Simulation summary

r²SCAN predicts that the H interstitial (H_i) in MnLiPO4 (space group Cmcm) has a binding energy E_b of one inserted H atom of -2.24 eV, a relaxation volume Ω_rel of an interstitial hydrogen atom of 7.4 Å3 and a ΔM_tot of the cell on adding one H atom of 1 μ_B.